1. 4H-SiC, boron substitutional on silicon next to a sulfur substitutional on carbon, 4H polytype, charge +1, Cs symmetry, atom: the defect's B, with 3 C and 1 S as neighbours: DFT (r2SCAN) highest single-atom vibrational wavenumber with all other atoms frozen 693 cm⁻¹, middle principal Einstein frequency of the atom with the rest of the lattice held fixed 683 cm⁻¹, lowest principal Einstein frequency of the atom with the rest of the lattice held fixed 559 cm⁻¹
2. Cu₂O (space group Pn3̄m, No. 224), nitrogen substitutional on oxygen next to a zinc substitutional on copper, charge 0, C3v symmetry, atom: the defect's N, with 3 Cu and 1 Zn as neighbours: DFT (r2SCAN) highest single-atom vibrational wavenumber with all other atoms frozen 637 cm⁻¹, middle principal Einstein frequency of the atom with the rest of the lattice held fixed 636 cm⁻¹, lowest principal Einstein frequency of the atom with the rest of the lattice held fixed 632 cm⁻¹
3. alpha-Ge, bismuth on a lattice site next to phosphorus on a lattice site, at the measured lattice, charge 0, C3v symmetry, atom: the defect's P, with 3 Ge as neighbours: DFT (r2SCAN) highest single-atom vibrational wavenumber with all other atoms frozen 333 cm⁻¹, middle principal Einstein frequency of the atom with the rest of the lattice held fixed 333 cm⁻¹, lowest principal Einstein frequency of the atom with the rest of the lattice held fixed 161 cm⁻¹
4. monoclinic HfO2 (space group P21/c), Ba on Hf's site next to S on O's site, charge +4, at a 3-fold site of O, C1 symmetry, atom: the defect's S, with 3 O, 3 Hf and 1 Ba as neighbours: DFT (r2SCAN) highest single-atom vibrational wavenumber with all other atoms frozen 659 cm⁻¹, middle principal Einstein frequency of the atom with the rest of the lattice held fixed 616 cm⁻¹, lowest principal Einstein frequency of the atom with the rest of the lattice held fixed 560 cm⁻¹
5. corundum (Al₂O₃), nitrogen substitutional on oxygen next to an yttrium substitutional on aluminum, charge +1, C1 symmetry, atom: the defect's N, with 1 O, 3 Al and 1 Y as neighbours: PBEsol at r²SCAN's lattice highest single-atom vibrational wavenumber with all other atoms frozen 727 cm⁻¹